With rev-vdW-DF2//r2SCAN+rVV10, we obtain for a neutral In atom on Si's site in Br/Si(001)-(2×1) (2.36 nm² surface cell) (remark: r2SCAN+rVV10 missed its lab check) a layer-9-to-layer-6 segregation energy, negative values favour segregation of -0.04 eV and a segregation energy, layer 9 → top layer, referenced to ½ Br2 for the Br released from that site, negative if favourable of 0.57 eV.

With RPBE//r2SCAN+rVV10, we obtain for a neutral Sn atom on Si's site in Br/Si(001)-(2×1) (2.36 nm² surface cell) (remark: r2SCAN+rVV10 missed its lab check) a layer-9-to-layer-6 segregation energy, negative values favour segregation of -0.01 eV.

With RPBE//r2SCAN+rVV10, we obtain for a neutral Sb atom on Si's site in Br/Si(001)-(2×1) (2.36 nm² surface cell) (remark: r2SCAN+rVV10 missed its lab check) a layer-9-to-layer-6 segregation energy, negative values favour segregation of 0.00 eV and a segregation energy, layer 9 → top layer, referenced to ½ Br2 for the Br released from that site, negative if favourable of -0.46 eV.